α-aluminum(III) oxide in R-3c, calcium-germanium pair (Ca_Al–Ge_Al), charge +2, spin 1, about C1 symmetry, nucleus: Al with 6 O at 1.80 to 2.19 Å, 2.19 Å from the atom with the most spin by DD-PBE0 on HSE06 geometries -> ²⁷Al quadrupolar coupling constant -6.79 MHz, net spin within the atom's Voronoi cell -0.008 electrons
aluminium nitride, carbon-oxygen pair (C_N–O_N), charge -1, spin 1/2, about Cs symmetry, nucleus: Al with 4 N at 1.87 to 1.90 Å, 3.13 Å from the atom with the most spin, mean of 2 alike by HSE (remark: this charge is never the stable one) -> ²⁷Al quadrupolar coupling constant 1.93 MHz, nuclear quadrupole coupling asymmetry η 0.28, net spin within the atom's Voronoi cell 0.010 electrons, s-projected spin magnetization within the atom's PAW sphere 0.003 electrons, integrated p spin density inside the atomic PAW sphere 0.003 electrons, atomic d spin population ρd (PAW sphere) 0.001 electrons
low quartz (silicon(IV) oxide), aluminum-tin pair (Al_Si–Sn_Si), charge +1, spin 1, about C1 symmetry, nucleus: Al with 4 O at 1.67 to 1.81 Å, part of the defect, 1.81 Å from the atom with the most spin by r2SCAN on HSE06 geometries (remark: HSE06, which gave the structure, may spread the hole too far) -> ²⁷Al quadrupolar coupling constant -13.8 MHz, net spin within the atom's Voronoi cell -0.021 electrons
4H-SiC in P63mc, Al on Si's site next to Cl on C's site, 4H polytype, charge +1, spin 1/2, on the hexagonal site of C and the hexagonal site of Si, about Cs symmetry, nucleus: Al with 3 C at 1.91 Å and 1 Cl at 2.30 Å, part of the defect, 3.88 Å from the atom with the most spin by r2SCAN on HSE06 geometries -> ²⁷Al quadrupolar coupling constant 28.4 MHz, net spin within the atom's Voronoi cell 0.000 electrons
carbon in Fd-3m, aluminum-carbon pair (Al_C–Cᵢ), charge 0, spin 1/2, about C1 symmetry, nucleus: Al with 5 C at 1.79 to 2.24 Å, part of the defect, 4.11 Å from the atom with the most spin by DD-PBE0 on HSE06 geometries -> ²⁷Al quadrupolar coupling constant 26.2 MHz, net spin within the atom's Voronoi cell 0.004 electrons